Calculated properties

| compound | symmetry | theory | result |
|---|---|---|---|
| HfRe | Pm-3m | vdW-DF3-opt2 | elastic constant C44 79.74 GPa; Hill-averaged Poisson ratio 0.328; vL (polycrystal) 4.338 km s⁻¹; polycrystalline transverse sound velocity 2.196 km s⁻¹; elastic Debye temperature θD 283.4 K |
| rubidium lithium arsenide RbLi₂As | R3m, No. 160 | PBEsol | elastic constant C44 0.52 GPa; Hill-averaged Poisson ratio 0.316 |
| In₇P₂As₂Sb₃ | R3m, No. 160 | PET-OMat-S (machine-learned potential) | elastic constant C44 18.16 GPa; Hill-averaged Poisson ratio 0.288; empirical-model Hv 3.185 GPa; vL (polycrystal) 3.697 km s⁻¹; polycrystalline transverse sound velocity 2.017 km s⁻¹; elastic Debye temperature θD 211.9 K |
| intermetallic Y₂Zr₃Zn₂ | R3m, No. 160 | PBEsol | elastic constant C44 32.96 GPa; Hill-averaged Poisson ratio 0.294; vL (polycrystal) 4.552 km s⁻¹; polycrystalline transverse sound velocity 2.457 km s⁻¹; elastic Debye temperature θD 291.3 K |